BiPdSb (space group P4/nmm); r2SCAN+rVV10; average net Bader charge per Pd atom -0.51 e; average net Bader charge per Bi atom 0.28 e; average net Bader charge per Sb atom 0.23 e
FeInB2O6 (space group R-3); r2SCAN+U; pressure coefficient of the band gap dE_g/dP 14.8 meV/GPa; calculated band gap volume deformation potential -2.64 eV; calculated rate of change of the minimum vertical gap with the natural logarithm of volume -2.33 eV; relative change in magnetic moment per unit volumetric strain, (dM/M)/(dV/V) 0.01; bulk modulus 178 GPa
RhWTa2 (space group P4/mmm); r2SCAN meta-GGA; minimum Ta–Rh interatomic distance 2.77 Å; minimum Ta–W interatomic distance 2.77 Å
Sn4Ni5Sr2 (space group C2/m); r2SCAN meta-GGA; plasma frequency ωp 3.33 eV; root mean square (RMS) electron velocity on the Fermi surface 4.40 ×10⁵ m/s; ρ0 × λ 20.4 ×10⁻¹⁶ Ω m²; minimum unscreened plasma frequency 2.34 eV; maximum plasma energy ħω_p 4.44 eV; ρ0λ along the best axis 11.9 ×10⁻¹⁶ Ω m²